Simulation summary

1. ordered BaScAgS₂Te₀.₅Se₀.₅ (Amm2, no. 38): DFT (LDA) (remark: doubtful: it includes the strain energy of another functional's geometry) energy of mixing ΔE_mix (reference states: BaScAgS₂Se and BaScAgS₂Te, both in space group Cmcm) 7.133 meV/atom